Simulation summary

According to r2SCAN+rVV10, a free-standing (110) film of 4 cation layers cut from rutile (P42/mnm) TiO2 (2×1 cell, with 2 × (O replaced by 2 F) on each face per 38 Å² cell) (remark: not checked against measurements) has a surface stress component parallel to the 5.90 Å lattice vector (positive = tensile) of 0.04 N/m, a tension-positive surface stress at right angles to the cell's 5.90 Å side of 2.19 N/m and a magnitude of the surface shear stress along the 5.90 Å cell edge of 0.00 N/m.